Calculated properties

r2SCAN+rVV10 with HSE06 band edges gives Ba_Mg in MgBaTe2 (Pnma, No. 62) (under the most favorable growth conditions for the defect) a formation energy with the Fermi level at midgap of 1.27 eV.
r2SCAN+rVV10 gives the (10-11) surface plane of In2CaAs2 (R-3m, No. 166) (terminated by In over As, from the bulk band edges) an ionization potential of 3.66 eV.